Computed values

1. trigonal Zn<sub>8</sub>S<sub>3</sub>Se<sub>3</sub>Te<sub>2</sub> in P3m1: LDA (remark: doubtful: the gap is so narrow that the bands may be inverted) hole effective mass (harmonic mean over directions) 0.285 m0
2. orthorhombic HfZr<sub>3</sub>O<sub>8</sub> in Pmmm: PET-MAD-S 1.6 (machine-learned potential) cell volume per atom 10.9 Å³ per atom
3. orthorhombic B<sub>6</sub>N<sub>5</sub>Sb in Amm2: PBE+D3(BJ) cell volume per atom 10.4 Å³ per atom
4. cubic Y<sub>4</sub>P<sub>2</sub>Te<sub>3</sub> in P-43m: PET-MAD-S 1.6 (machine-learned potential) min. optical phonon freq. at Γ (imag. as negative) -32.51 cm⁻¹
5. NiAs-type chromium antimonide: r2SCAN+rVV10 (remark: doubtful) average electron speed at the Fermi level 5.792 10⁵ m/s
6. monoclinic W<sub>3</sub>MoSe<sub>2</sub>Te<sub>6</sub> in Pm: PBE+D3(BJ) cell volume per atom 23.7 Å³ per atom
7. monoclinic Sn<sub>3</sub>GeSi<sub>3</sub> in Cm, under +2.25% shear between [001] and [010]: r²SCAN E<sub>strain</sub> 2.004 meV/atom, τ<sub>shear</sub> 1.083 GPa
8. BaPbOS in R3m, +2% uniaxial strain along [0001]: PBE E<sub>strain</sub> 1.569 meV/atom, uniaxial stress σ (positive in tension) 1.082 GPa
9. rhombohedral TiCrCo<sub>2</sub>Sb<sub>2</sub> in R3m, [11-20] axis strained uniaxially by +1.5%: SevenNet-0 (machine-learned potential) cell volume per atom 17.1 Å³ per atom
10. orthorhombic In<sub>5</sub>AlP<sub>6</sub> in Immm: PBE E<sub>form</sub> 0.21 eV/atom
11. B1 zirconium nitride, +1.5% biaxial strain parallel to (001): SCAN average DOS within approximately ±0.2 eV of the Fermi level 0.327 states/eV per atom, average electron speed at the Fermi level 10.25 10⁵ m/s, E<sub>strain</sub> 10.76 meV/atom, mean in-plane stress (negative in compression) 8.753 GPa
12. LuRu3B2 in P6/mmm, -1.5% biaxial strain in the (0001) plane: r²SCAN out-of-plane strain ε<sub>⊥</sub> for the (0001) orientation 1.022 %
13. orthorhombic MnNbO<sub>4</sub> in Cmmm: PBE (remark: not the ground state) largest local spin magnetic moment μ<sub>spin</sub> 3.950 Bohr magnetons
14. rhombohedral InGaPAs in R3m, +1% biaxial strain parallel to (0001): PBEsol E<sub>strain</sub> 1.871 meV/atom, mean in-plane stress (negative in compression) 1.304 GPa
15. rhombohedral CdNiO<sub>2</sub> in R-3m, +1.2% biaxial strain parallel to (0001): PBE+U cell volume per atom 11.7 Å³ per atom
16. monoclinic Sr<sub>2</sub>ZrRuO<sub>6</sub> in C2/m, [001] axis strained uniaxially by -1.6%: WC net magnetization 0.20 μB/atom